gaseous WCl2(NH2)⁻, triplet, anion of: amidodichlorotungsten by r2SCAN-D4//ωB97X-D3(BJ) (remark: the singlet is spin-contaminated, so the true gap is probably about twice this; a ground state's spin is unsure) => relative electronic energy of the singlet (triplet = 0) 0.26 eV
gaseous TaHF2, name: difluorohydridotantalum by r2SCAN-D4//ωB97X-D3(BJ) (remark: the singlet is spin-contaminated, so the true gap may differ much; a ground state's spin is unsure) => relative electronic energy of the singlet (triplet = 0) 0.09 eV
gaseous CuFCl⁺, triplet, cation of: chlorofluorocopper by ωB97M-V//ωB97X-D3(BJ) (remark: the singlet is spin-contaminated, so the true gap is probably about twice this; a ground state's spin is unsure) => relative electronic energy of the singlet (triplet = 0) 0.02 eV
gaseous Sn(iPr)⁻, triplet, anion of: isopropyltin by PBE0-D3(BJ)//ωB97X-D3(BJ) (remark: the singlet is spin-contaminated, so the true gap is probably about twice this) => relative electronic energy of the singlet (triplet = 0) 0.22 eV
gaseous Ga(PH3)⁻, triplet, anion of: (phosphine)gallium by r2SCAN-D4//ωB97X-D3(BJ) (remark: the singlet is spin-contaminated, so the true gap is probably about twice this) => relative electronic energy of the singlet (triplet = 0) 0.12 eV
gaseous RhMeCl2, name: dichloro(methyl)rhodium by ωB97M-V//ωB97X-D3(BJ) (remark: a ground state's spin is unsure) => relative electronic energy of the singlet (triplet = 0) 0.07 eV
gaseous PtF⁺, triplet, cation of: platinum monofluoride by r2SCAN-D4//ωB97X-D3(BJ) (remark: the singlet is spin-contaminated, so the true gap may differ much; a ground state's spin is unsure) => relative electronic energy of the singlet (triplet = 0) 0.11 eV
gaseous V(OiPr)3, name: triisopropoxovanadium by B2GP-PLYP-D3(BJ)//ωB97X-D3(BJ) (remark: the singlet is spin-contaminated, so the true gap may differ much) => relative electronic energy of the singlet (triplet = 0) 0.32 eV
gaseous CoBr(CO)3, name: bromotricarbonylcobalt by r2SCAN-D4//ωB97X-D3(BJ) (remark: a ground state's spin is unsure) => relative electronic energy of the singlet (triplet = 0) 0.21 eV
gaseous Sn(acac)⁻, triplet, anion of: (acetylacetonato)tin by r2SCAN-D4//ωB97X-D3(BJ) (remark: the singlet is spin-contaminated, so the true gap is probably about twice this; a ground state's spin is unsure) => relative electronic energy of the singlet (triplet = 0) 0.04 eV
gaseous MoCl5(AsH3)⁻, triplet, anion of: (arsine)pentachloromolybdenum by r2SCAN-D4//ωB97X-D3(BJ) (remark: the singlet is spin-contaminated, so the true gap is probably about twice this) => relative electronic energy of the singlet (triplet = 0) 0.37 eV
gaseous PdOF⁺, triplet, cation of: fluorooxopalladium by r2SCAN-D4//ωB97X-D3(BJ) (remark: the singlet is spin-contaminated, so the true gap is probably about twice this) => relative electronic energy of the singlet (triplet = 0) 0.37 eV
gaseous SbO⁻, triplet, anion of: antimony monoxide by r2SCAN-D4//ωB97X-D3(BJ) (remark: the singlet is spin-contaminated, so the true gap is probably about twice this) => relative electronic energy of the singlet (triplet = 0) 0.23 eV
gaseous ZrClBr, name: bromochlorozirconium by r2SCAN-D4//ωB97X-D3(BJ) (remark: the singlet is spin-contaminated, so the true gap is probably about twice this) => relative electronic energy of the singlet (triplet = 0) 0.17 eV
gaseous TiCl(NH3)⁻, triplet, anion of: amminechlorotitanium by PBE0-D3(BJ)//ωB97X-D3(BJ) (remark: the singlet is spin-contaminated, so the true gap is probably about twice this) => relative electronic energy of the singlet (triplet = 0) 0.51 eV
gaseous V(OMe)4⁻, triplet, anion of: tetramethoxovanadium by B2GP-PLYP-D3(BJ)//ωB97X-D3(BJ) (remark: the singlet is spin-contaminated, so the true gap is probably about twice this) => relative electronic energy of the singlet (triplet = 0) 0.60 eV
gaseous RhF(NH2)⁻, triplet, anion of: amidofluororhodium by B2GP-PLYP-D3(BJ)//ωB97X-D3(BJ) (remark: the singlet is spin-contaminated, so the true gap is probably about twice this) => relative electronic energy of the singlet (triplet = 0) 0.35 eV
gaseous RuF2(OH)⁺, triplet, cation of: difluoro(hydroxo)ruthenium by B2GP-PLYP-D3(BJ)//ωB97X-D3(BJ) (remark: the singlet is spin-contaminated, so the true gap is probably about twice this) => relative electronic energy of the singlet (triplet = 0) 0.35 eV
gaseous NHBr⁺, triplet, cation of: bromohydridonitrogen by r2SCAN-D4//ωB97X-D3(BJ) (remark: the singlet is spin-contaminated, so the true gap may differ much; a ground state's spin is unsure) => relative electronic energy of the singlet (triplet = 0) 0.15 eV
gaseous Zr(MeCp)⁺, triplet, cation of: (methylcyclopentadienyl)zirconium by ωB97M-V//ωB97X-D3(BJ) (remark: the singlet is spin-contaminated, so the true gap is probably about twice this) => relative electronic energy of the singlet (triplet = 0) 0.13 eV
gaseous IrHCl2, name: dichlorohydridoiridium by B2GP-PLYP-D3(BJ)//ωB97X-D3(BJ) (remark: the singlet is spin-contaminated, so the true gap is probably about twice this) => relative electronic energy of the singlet (triplet = 0) 0.27 eV
gaseous MoClBr4⁻, triplet, anion of: tetrabromochloromolybdenum by r2SCAN-D4//ωB97X-D3(BJ) (remark: the singlet is spin-contaminated, so the true gap is probably about twice this) => relative electronic energy of the singlet (triplet = 0) 0.38 eV
gaseous IrCl3, name: iridium trichloride by B2GP-PLYP-D3(BJ)//ωB97X-D3(BJ) => relative electronic energy of the singlet (triplet = 0) 0.20 eV
gaseous RuI(CO)⁺, triplet, cation of: carbonyliodoruthenium by B2GP-PLYP-D3(BJ)//ωB97X-D3(BJ) (remark: the singlet is spin-contaminated, so the true gap is probably about twice this) => relative electronic energy of the singlet (triplet = 0) 0.25 eV
gaseous TiBr2, name: titanium dibromide by PBE0-D3(BJ)//ωB97X-D3(BJ) (remark: the singlet is spin-contaminated, so the true gap is probably about twice this) => relative electronic energy of the singlet (triplet = 0) 0.42 eV
gaseous Si(NH3), name: amminesilicon by ωB97M-V//ωB97X-D3(BJ) (remark: the singlet is spin-contaminated, so the true gap is probably about twice this) => relative electronic energy of the singlet (triplet = 0) 0.33 eV
gaseous RuI2(CO), name: carbonyldiiodoruthenium by B2GP-PLYP-D3(BJ)//ωB97X-D3(BJ) (remark: the singlet is spin-contaminated, so the true gap may differ much) => relative electronic energy of the singlet (triplet = 0) 0.17 eV
gaseous NiH(acac), name: (acetylacetonato)hydridonickel by PBE0-D3(BJ)//ωB97X-D3(BJ) (remark: the singlet is spin-contaminated, so the true gap may differ much) => relative electronic energy of the singlet (triplet = 0) 0.35 eV
gaseous V(O)Me2⁻, triplet, anion of: dimethyloxovanadium by ωB97M-V//ωB97X-D3(BJ) (remark: the singlet is spin-contaminated, so the true gap is probably about twice this) => relative electronic energy of the singlet (triplet = 0) 0.33 eV
gaseous Si(OSiH3)⁻, triplet, anion of: (siloxo)silicon by r2SCAN-D4//ωB97X-D3(BJ) (remark: the singlet is spin-contaminated, so the true gap is probably about twice this) => relative electronic energy of the singlet (triplet = 0) 0.18 eV
gaseous MoO(OH)⁻, triplet, anion of: hydroxooxomolybdenum by B2GP-PLYP-D3(BJ)//ωB97X-D3(BJ) (remark: the singlet is spin-contaminated, so the true gap is probably about twice this) => relative electronic energy of the singlet (triplet = 0) 0.28 eV
gaseous Ru(PH3), name: (phosphine)ruthenium by B2GP-PLYP-D3(BJ)//ωB97X-D3(BJ) (remark: the singlet is spin-contaminated, so the true gap is probably about twice this; a species has a lower, rearranged form) => relative electronic energy of the singlet (triplet = 0) 0.23 eV